Simulation summary

copper aluminum oxide (CuAlO2) (No. 122)
functional: MACE-MPA-0 (machine-learned potential)
elastic constant C11: 135.8 GPa
elastic constant C12: 147.4 GPa
elastic constant C13: 115.8 GPa
elastic constant C33: 177.8 GPa
elastic constant C44: 50.85 GPa

NiAlSn (I4mm)
functional: SevenNet-0 (machine-learned potential)
elastic constant C11: 71.39 GPa
elastic constant C12: 93.28 GPa
elastic constant C13: 44.30 GPa
elastic constant C33: 77.74 GPa
elastic constant C44: -36.54 GPa

In2AuTi3 (No. 123), fixed Sc3AuIn2 cell
functional: MACE-MPA-0 (machine-learned potential)
elastic constant C11: 26.56 GPa
elastic constant C12: 15.69 GPa
elastic constant C13: 38.62 GPa
elastic constant C33: 45.23 GPa
elastic constant C44: 22.77 GPa

AuNa3S2 (No. 155)
functional: SG4
remark: doubtful: the cell is unstable against strain in DFT
elastic constant C11: 29.13 GPa
elastic constant C12: 23.05 GPa
elastic constant C13: 16.53 GPa
elastic constant C33: 32.89 GPa
elastic constant C44: -4.52 GPa